Calculated properties

PBEsol predicts that O4 Sn1 Zr1 (space group P2₁2₁2) has a density of 6.32 g/cc and an energy relative to the most stable decomposition products of 50 meV/atom.
r2SCAN predicts that Fe1 Ni3 Pt2 (space group Cmmm) has a density of 13.73 g/cc, an energy relative to the most stable decomposition products of 4 meV/atom, an atomisation energy per atom of 5.21 eV per atom and a density of states at the Fermi level of 0.56 per eV per atom.